ordered Na0.5Li0.5CaHSiO4 [P1] by DFT-r2SCAN => calculated energy gap 5.46 eV
SnCdO3 [C2/m], (100) facet, 5.8 Å thick layer by MACE-MPA-0+D3(BJ) (machine-learned potential) => surface energy σ 0.82 J/m^2
SnS2 [Fd-3m] by PET-MAD-S 1.6 (machine-learned potential) => heat of formation -0.52 eV atom⁻¹; vs experiment: SnS2 (P-3m1): formation enthalpy -36.7 kcal/mol (298 K)
3C-SiC [F-43m] by DFT-HSE06 => calculated energy gap 2.24 eV; vs experiment: band gap 2.3 eV (β (cubic, 3C))
Mo2W [Fmmm], (010) facet, 4.4 Å thick layer by rev-vdW-DF2 => work function Φ 4.67 eV
ordered Ge0.5Si2.5N4 [Pm], O_N (site 1 of 8), 12.5% O-doped by PBE+D3(BJ) => total magnetic moment per cell 1 Bohr magnetons, maximum atom-resolved spin moment 0.193 Bohr magnetons
Y2S3 [Pbcn] by MACE-MPA-0 (machine-learned potential) => compression modulus 71 GPa
ordered ZnSe0.8Te0.2 [I-4m2], (100) facet, 6.1 Å thick layer by HSEsol => CBM depth below vacuum 3.51 eV
Ni5Co4Fe3 [Pm] by DFT-PBEsol => heat of formation -0.04 eV atom⁻¹
B12P6As3Bi2Sb [Pm] by DFT-PBEsol => heat of formation 0.05 eV atom⁻¹
LaTaO4 [Cmc21] by HSE06@PBE => calculated maximum bandgap in the neighbourhood of the Fermi energy 5.322 eV, calculated energy of the lowest unoccupied state relative to the highest occupied state 5.322 eV
Zr3NbC4 [R-3m], neutral C vacancy (next to 6 Zr), 32-atom cell, from the pure elements by DFT-PBE => E_form 1.12 eV